DFT results

tungsten replacing one host atom in the outermost plane of the molybdenum (100) surface by rev-vdW-DF2 (remark: a whole plane shifted sideways, so it may depend on the slab's size) => height of W above the clean surface's top atoms -0.01 Å, displacement of W from the lattice site 0.30 Å, distance from W to the nearest Mo 2.50 Å, Bader charge of W -0.19 e, largest displacement of a host atom 0.34 Å
single Bi atom on freestanding pristine monolayer 1H-WS₂, where it lands, in a periodic sheet of 81 atoms by r2SCAN+rVV10 => highest filled level relative to the vacuum (on the atom's side) -5.29 eV, lowest empty level relative to the vacuum (on the atom's side) -3.94 eV
Nb1 P1 (I4₁md), isolated [100] nanowire with a diameter of 0.49 nm, made, 4 atoms per repeat, as Nb2P2 by RPBE on rescaled r2SCAN geometries => density of states at the Fermi level (broadened, with the Fermi level inside its gap) 0.0724 states/(eV atom)
amorphous multicomponent oxide with In, Ga and Zn cations in a mole ratio of 5:1:3, In atom (neighbours O at 2.03, 2.05, 2.14, 2.16 and 2.46 Å; nearest metal Zn at 2.90 Å; 4.42 Å from the defect) at an O vacancy (charge +1; the missing O was bonded to 2 In, 1 Ga and 1 Zn; nearest metals Ga at 1.8 Å, Zn at 2.0 Å, In at 2.5 Å, In at 3.0 Å and Ga at 3.5 Å) by r²SCAN (remark: not checked against measurements; a learned potential made the glass; this method's Ga and In couplings were 30 to 70% too small in two measured radicals; the isotropic part lacks core polarization; this form is never the stable one in HSE06) => isotropic ¹¹⁵In hyperfine coupling -25.2 MHz, principal ¹¹⁵In hyperfine value (smallest in size) -24.7 MHz, principal ¹¹⁵In hyperfine value (middle in size) -25.3 MHz, principal ¹¹⁵In hyperfine value (largest in size) -25.7 MHz
a-SiCN:H (21 at.% H, Si₄₆N₃₂C₂₆H₂₈), one HF molecule by transition-state theory on PBE0-D3(BJ) on r2SCAN+rVV10 geometries (remark: not checked against measurements; the glass is a bond-switching model; may hold only below about 10^-1 Pa; for the intact gas, which may also react with the glass; may be too low, as a cell with no path isn't counted; uncertain by an order of magnitude or more; a real film may be far more permeable; in some cells the gas reacts beyond the saddle, or one of the path's saddles is unconfirmed, so the barrier may be too low) => log10 of the permeability in mol/(m s Pa) (dilute gas, 25 °C, median over 3 cells) -22.0
2H-WS₂, Mn replacing W by DD-RSH-CAM (remark: this method missed its lab check) => highest stable charge 0.00 e
HCHO(a) → CH₂(a) + O(a) on the Si-terminated (110) face of Mo₅Si₃ by RPBE//rev-vdW-DF2 (remark: not checked against measurements) => reaction energy (each species adsorbed separately) -1.13 eV
wz-AlN with a cation-site La concentration of 33.3%, (0001) film at +3% biaxial strain, one quasi-random Al32La16N48 cell, single domain by r2SCAN+rVV10 (remark: not checked against measurements) => piezoelectric constant e33 1.41 C/m², piezoelectric constant e31 -0.63 C/m², piezoelectric constant e15 -0.63 C/m², piezoelectric constant e31,f of a clamped film -1.25 C/m²
surface reaction Al(CH₃)₂_ads → Al(CH₃)_ads + CH₃_ads over Ni(111) by optB88-vdW//rev-vdW-DF2 (remark: the same calculation in rev-vdW-DF2 missed its lab check) => activation barrier from the adsorbed reactant 0.03 eV
β-Si₃N₄ (0001) with surface densities of 6.0 nm⁻² for NH₂ and 6.0 nm⁻² for NH, surface Si atom (bonded to 3 N, and to S of the adsorbate; 1.4 Å below the adsorbate-free surface's top heavy atom) beside reacted atomic S (turned into H2NS (with NH2 from the slab, on Si)), coverage 0.67 per nm² by PBEsol ΔSCF on r2SCAN+rVV10 geometries (remark: its lab check passed, but had no case like this; other products may be lower) => core-level Si 2p3/2 binding energy (from the vacuum level of the adsorbate-free surface, calibrated to one measured line) 104.71 eV, core-level Si 2p3/2 binding-energy shift (relative to the substrate's own line) 0.15 eV
V₂GaC MAX phase by RPBE + Boltzmann transport (remark: the same calculation in r2SCAN missed its lab check) => phonon-limited resistivity at 373 K (along a) 23.6 μΩ cm, phonon-limited resistivity at 373 K (along c) 48.9 μΩ cm, phonon-limited resistivity at 373 K (averaged over directions) 28.5 μΩ cm
Hf₀.₅Zr₀.₅O₂:Nd (12.5 cat%) in the monoclinic P21/c phase with compensating V_O on 3.12% of sites, stress-free, one quasi-random Hf14Zr14Nd4O62 cell by HSE => mean static permittivity (at fixed strain) 18.7, lowest principal static permittivity (at fixed strain) 16.2, middle principal static permittivity (at fixed strain) 19.1, highest principal static permittivity (at fixed strain) 20.7
2L GaSe in the parallel AbbA BccB structure, sites lettered from the bottom, anions in capitals, doped by two symmetric gates, carriers at 300 K, atoms held fixed, steps are vacuum above minus below, each extrapolated to the plane midway between the outermost atoms by rev-vdW-DF2 (remark: the same calculation in r2SCAN+rVV10 missed its lab check) => electrostatic potential step with 3×10¹³ holes per cm² -17.1 mV, electrostatic potential step with 1×10¹³ holes per cm² -21.7 mV, electrostatic potential step with 0.3×10¹³ holes per cm² -23.8 mV, electrostatic potential step with no carriers -24.9 mV, electrostatic potential step with 0.3×10¹³ electrons per cm² -24.7 mV, electrostatic potential step with 1×10¹³ electrons per cm² -23.9 mV
reaction Mo(N(CH3)2)* + H* → Mo* + HN(CH3)2* on Mo/N-terminated β-Mo2N(001) by RPBE//rev-vdW-DF2 (remark: this method puts whole depositions too far uphill) => reaction energy (each species adsorbed separately) 0.46 eV
α-Al₂O₃, O–C defect pair (Oᵢ–C_Al), charge -3, atom: Al with 5 O at 1.76 to 2.27 Å and 1 C at 1.86 Å, 1.9 Å from the defect by r²SCAN => Bader charge of Al (ground state) 2.47 e, change in the Bader charge of Al (from the perfect crystal) -0.04 e
P21/c HfO₂ with 6.25% of the cations replaced by Lu and 6.25% by Ta, stress-free, one quasi-random Hf28Lu2Ta2O64 cell by r2SCAN+rVV10 (remark: not checked against measurements) => energy relative to the polar Pca21 phase -40.0 meV per formula unit
hydrogen adatom layer on the silicon-terminated NiSi₂(111) surface, 1.15 nm² cell by RPBE//rev-vdW-DF2 (remark: not checked against measurements; the surface itself rearranges) => mean formation energy per adsorbate (15.6 per nm², against H2(g)) 0.05 eV, mean formation energy per adsorbate (18.2 per nm², against H2(g)) 0.10 eV, mean formation energy per adsorbate (23.4 per nm², against H2(g)) 0.20 eV
amorphous In-Ga-Zn oxide (In:Ga:Zn = 3:2:1), In atom (neighbours O at 2.05, 2.05, 2.10, 2.10 and 2.50 Å; nearest metal Ga at 3.00 Å; 3.97 Å from the defect) at an O vacancy (charge +1; the missing O was bonded to 3 In and 1 Ga; nearest metals Ga at 1.5 Å, In at 1.9 Å, In at 2.3 Å, In at 2.9 Å and Ga at 3.7 Å) by LAK on r2SCAN geometries (remark: a learned potential made the glass; this form is never the stable one in HSE06) => net s spin on the atom (in its PAW sphere) 0.003 electrons, net p spin on the atom (in its PAW sphere) 0.003 electrons, net d spin on the atom (in its PAW sphere) 0.001 electrons
pair of neutral Cd and Cs atoms in vacuum, lowest electronic state found, relative to the separate atoms by scalar-relativistic ωB97M-V (remark: not checked against measurements) => interaction energy (0.8 Å apart) 744.7 eV, interaction energy (0.9 Å apart) 473.8 eV, interaction energy (1 Å apart) 301.1 eV, interaction energy (1.1 Å apart) 193.8 eV, interaction energy (1.2 Å apart) 127.5 eV, interaction energy (1.3 Å apart) 85.94 eV
W native oxide, modeled as a-WO₃ with 4.1 OH/nm², reaction MoCl5 → MoCl4* + Cl* at a full inhibitor layer of (dimethylamino)trimethylsilane (bound by SiMe3(NMe2) + H* → SiC3H9* + C2H7N; 2.7 per nm²), less one molecule per cell,, 1.46 nm² cell by rev-vdW-DF2//r2SCAN+rVV10 (remark: not checked against measurements; from a constrained structure, not a true saddle; one patch of a glass that a learned potential made) => transition-state energy (relative to the separated reactants) -0.40 eV, activation barrier (from the adsorbed state) 0.31 eV, shift of the transition-state energy by the inhibitor (inhibited less uninhibited surface, each at its best site) 0.14 eV
SiH₂Cl₂ + HN(CH₃)₂ → SiH₂ClN(CH₃)₂ + HCl (gas-phase protonolysis) by transition-state theory with Eckart tunneling on PBE0-D3(BJ)//ωB97X-D3(BJ) (remark: the same calculation in ωB97M-V missed its lab check on rates) => log10 of the rate constant in cm³ molecule⁻¹ s⁻¹ (100 °C, high-pressure limit) -14.4, log10 of the rate constant in cm³ molecule⁻¹ s⁻¹ (200 °C, high-pressure limit) -14.4, log10 of the rate constant in cm³ molecule⁻¹ s⁻¹ (300 °C, high-pressure limit) -14.4, log10 of the rate constant in cm³ molecule⁻¹ s⁻¹ (400 °C, high-pressure limit) -14.3
CH₃CHCHC(a) → CH₃CCHC(a) + H(a) on NiSi(111)-Ni/Si by optB88-vdW//rev-vdW-DF2 (remark: the same calculation in rev-vdW-DF2 missed its lab check) => activation barrier from the adsorbed reactant 0.81 eV
amorphous SiO2 on amorphous InGaZnO4, model's 3 O atoms bonded to two Ga and two In in the amorphous InGaZnO4 in a stack by PBEsol on HSE06 geometries (remark: atoms' shifts narrowly missed their lab check; one small model of the interface) => mean initial-state O 1s binding-energy shift (relative to the mean line inside the amorphous InGaZnO4) 0.04 eV, lowest initial-state O 1s binding-energy shift (relative to the mean line inside the amorphous InGaZnO4) -0.07 eV, highest initial-state O 1s binding-energy shift (relative to the mean line inside the amorphous InGaZnO4) 0.11 eV
Co (P6₃/mmc), freestanding 0.79-nm-thick (0001)-oriented thin film, 4 atomic layers, 300 K, current along [1-100] by GGA-PBEsol (remark: not checked against measurements; a lower magnetic state may have been missed) => ballistic conductance per width 12.3 G₀/nm, ballistic conductance per cross-sectional area 1.20 ×10¹⁵ S/m², ratio to the bulk's ballistic conductance per area 1.11, ratio to the bulk's conductivity (at the same constant relaxation time) 1.31, share of the ballistic conductance in the majority spin channel 43 %
Ge2 Ni1 Y1 (Cmcm), r2SCAN structure, axes a < c < b by r2SCAN + spin-orbit coupling => mean Fermi velocity 6.33 ×10⁵ m/s
180° wall with an (010) wall plane in the polar o-phase (Pca2_1) of HfO₂, with the tetragonal pattern reversed and the polar layers shifted by half a cell, at -1% biaxial strain across the polar axis by GGA-PBEsol (remark: not checked against measurements; the cell's two walls differ) => wall energy 322 mJ/m², barrier for the whole wall to move one step (with oxygen staying in its cation tetrahedron) 388.1 mJ/m²
α-cristobalite SiO2(101) with 4.9 single silanols per nm², etch step (*O)2TiF2 + HF(g) + H2O(g) → (*O)TiF3 + *OH + H2O(g) (HF breaking the Ti-O back bond, with H2O as the proton's relay; once the site has reacted with 1 HF; Ti in place of the reacting Si atom; the site also has a dative bond to *OH), 1.63 nm² cell by HSE06-D3(BJ)//r2SCAN+rVV10 (remark: not checked against measurements) => co-adsorption energy of both molecules before reaction (negative if bound) -1.25 eV, reaction energy (from the separated reactants to the separated products) -0.34 eV, reaction energy (from the separated reactants to the adsorbed products, before desorption) -0.80 eV, desorption energy of the gaseous product 0.46 eV
O on an outer site of S in free-standing monolayer TiS3 by dielectric-dependent range-separated hybrid r2SCAN (remark: an unsure charge correction; such values missed their lab check) => transition level above valence band (0/-2) 1.68 eV, transition level below conduction band (0/-2) -0.17 eV, transition level relative to the vacuum level (0/-2) -4.35 eV
clean Cu₂O(111), ordered monolayer of the thiol C10H5F17S (R-SH → RS* + H*, R = 1H,1H,2H,2H-perfluorodecyl, H* on a surface anion), 2.15 molecules per nm², 2 per cell by rev-vdW-DF2 (remark: this kind of calculation missed its lab check; such tilts were far too large; a non-stoichiometric surface may be more stable; includes a rearrangement of the surface) => mean tilt of the tails from the surface normal 58 degrees
an isolated pair of neutral Br and Te atoms, lowest electronic state found, relative to the separate atoms by scalar-relativistic r2SCAN (remark: not checked against measurements) => interaction energy (0.3 Å apart) 10716.0 eV, interaction energy (0.35 Å apart) 7305.7 eV, interaction energy (0.4 Å apart) 5111.6 eV, interaction energy (0.45 Å apart) 3605.4 eV, interaction energy (0.5 Å apart) 2628.2 eV, interaction energy (0.6 Å apart) 1505.7 eV
an isolated pair of neutral Sn and Tl atoms, lowest electronic state found, spin-unrestricted by scalar-relativistic r2SCAN => expectation value of S² (0.9 Å apart) 0.75, expectation value of S² (1 Å apart) 0.75, expectation value of S² (1.1 Å apart) 0.76, expectation value of S² (1.2 Å apart) 0.76, expectation value of S² (1.3 Å apart) 0.76, expectation value of S² (1.4 Å apart) 0.76
AlCl* + H* → Al* + HCl* on Al/Ni-terminated NiAl(110) by harmonic transition-state theory on RPBE//rev-vdW-DF2 => log10 of the forward rate constant in s⁻¹ (200 °C, per site at unit coverages) -10.6, log10 of the forward rate constant in s⁻¹ (300 °C, per site at unit coverages) -6.5, log10 of the forward rate constant in s⁻¹ (400 °C, per site at unit coverages) -3.5, log10 of the backward rate constant in s⁻¹ (300 °C, per site at unit coverages) 11.4